According to HSE06, orthorhombic CaSnPb$_3$S$_5$ in Imm2 (remark: doubtful: the cell and its end members may not have kept one structure) has a ΔH$_{mix}$ relative to CaPb$_4$S$_5$ (Immm) and CaSn$_4$S$_5$ (Immm) of 3.670 meV per atom.

According to HSE06, orthorhombic CaSn$_2$Pb$_2$S$_5$ in Imm2 (remark: doubtful: the cell and its end members may not have kept one structure) has a ΔH$_{mix}$ relative to CaPb$_4$S$_5$ (Immm) and CaSn$_4$S$_5$ (Immm) of 1.744 meV per atom.